amorphous InGaZnO4, Ga atom (bonded to 4 O at 1.83 to 1.85 Å), defect-free, melt-quenched sample 2
functional: HSE06 on r2SCAN geometries
remark: such values missed their lab check; a learned potential made the glass
gallium-71 quadrupolar coupling C_Q: -12.1 MHz

fluorinated anatase TiO2(001), with 4.7 terminal F per nm², surface O atom (bonded to 3 Ti; 1.9 Å below the surface's top heavy atom; one of 9 alike)
functional: r2SCAN on r2SCAN+rVV10 geometries
remark: the real surface's full reconstruction is left out
Bader effective charge of oxygen in the ground state: -1.19 e
final-state partial charge on O from Bader analysis, including the charge of the core hole: -0.76 e
max–min spread in initial-state O 1s chemical shifts among like atoms: 0.15 eV